RPBE on rescaled rev-vdW-DF2 geometries run on layer of atomically adsorbed F on the Si-terminated NiSi₂(111) face, F coverage of 5.9 atoms/nm² (remark: the same calculation in rev-vdW-DF2 missed its lab check on pure metals) finished: mean adsorption energy per F atom, F taken from gaseous HF minus ½ H₂, negative if exothermic = -1.16 eV
BEEF-vdW on rescaled rev-vdW-DF2 geometries run on layer of atomically adsorbed F on the Si-terminated PtSi(011) face, b shortest, c longest axis, F at 10.1 atoms/nm² (remark: the same calculation in rev-vdW-DF2 missed its lab check on pure metals; the layer reconstructs the surface, and other reconstructions may be lower; metastable, as a structure with a displaced host atom lies lower) finished: mean adsorption energy per F atom, F taken from gaseous HF minus ½ H₂, negative if exothermic = -1.25 eV
BEEF-vdW on rescaled rev-vdW-DF2 geometries run on layer of atomic F on the Ni-terminated δ-Ni2Si(100) surface, b shortest, c longest axis, F at 5.7 atoms/nm² (remark: the same calculation in rev-vdW-DF2 missed its lab check on pure metals; the clean slab may be magnetic) finished: mean adsorption energy per F atom, F taken from gaseous HF minus ½ H₂, negative if exothermic = -0.76 eV